Calculated properties

Ti₅WIn₂ (I4/mmm, no. 139) was studied in GGA-PBEsol, where its density of states N(E) averaged over approximately EF ± 0.2 eV equals 1.132 states/eV per atom, its arithmetic mean of the Voigt and Reuss shear moduli equals 54.81 GPa, its Young's modulus (Voigt–Reuss–Hill average) equals 144.0 GPa, its C11 equals 229.3 GPa, its C12 equals 67.20 GPa and its C13 equals 102.8 GPa.